{"compound": "Sr9Sn3N2", "space_group": "P-3m1", "method": "DFT-r2SCAN", "volume [Å³ per atom]": 31.3}
{"compound": "Cu2In2TeS3", "space_group": "C2", "method": "r2SCAN+rVV10", "volume [Å³ per atom]": 22.9}
{"compound": "OsHfSi (100) surface", "space_group": "Ima2, #46", "method": "the study of adsorption in HSE06 (starting from r2SCAN's structures)", "CO adsorption energy (HSE06) [eV]": -3.301}
{"compound": "Ga5P3Te3", "space_group": "Cc, #9", "method": "DFT-HSE06", "volume [Å³ per atom]": 24.9}
{"compound": "SrAcAl", "space_group": "P63/mmc", "system": "(11-23) surface", "method": "DFT-r2SCAN", "E_surf [J/m^2]": 0.74}
{"compound": "ZnMo2O7", "space_group": "P21", "method": "DFT-HSE06", "theoretical direct band gap [eV]": 4.86, "theoretical E_g^SOC [eV]": 4.84}
{"compound": "Al2SbP", "space_group": "I-42d, #122", "system": "interstitial H (H_i)", "method": "r2SCAN, against HSE06's band edges", "donor ionization energy ΔE_D from the conduction band edge [eV]": 1.01, "deepest defect level measured from the nearest band edge [eV]": 0.80, "acceptor level above the VBM [eV]": 0.80, "H⁺ interstitial formation energy at the valence band edge [eV]": 1.03}
{"compound": "BiTbSe3", "space_group": "R3m, #160", "method": "DFT-HSE06", "remark": "4f levels left out", "theoretical direct band gap [eV]": 1.58}
{"compound": "ZnBa2TeO6", "space_group": "Fm-3m, #225", "method": "HSE06, of the electrons alone, at long wavelengths", "refractive index anisotropy (Δn)": 0.000, "refraction index": 1.991}
{"compound": "Pd3Zr7 (001) surface", "space_group": "P4/mmm, #123", "method": "DFT-r2SCAN", "E_surf [J/m^2]": 1.68}
{"compound": "Ga15Cu16SbTe16S16", "space_group": "P1, #1", "method": "r2SCANh", "magnetization M [Bohr magnetons per atom]": 0.00}
{"compound": "VZn2N3", "space_group": "Cmc21, #36", "method": "DFT-HSE06", "magnetization M [Bohr magnetons per atom]": 0.00}